Computed values

| Compound | Symmetry | Case | Method | Remark | Conduction-band effective mass [m_e] |
|---|---|---|---|---|---|
| CBr3F (tribromofluoromethane) | Pnma, no. 62 | at a pressure of 3 GPa | HSE06+D3(BJ) | doubtful | 2.74 |
| ordered Na0.8Li0.2I | R-3m, no. 166 | +2% biaxial strain in (11-20), no Poisson relaxation | r2SCAN | - | 0.29 |
| SrTiIrGa | F-43m | - | HSE06 | - | 0.87 |
| Al2STe2 | Imm2, no. 44 | - | mBEEF | - | 0.38 |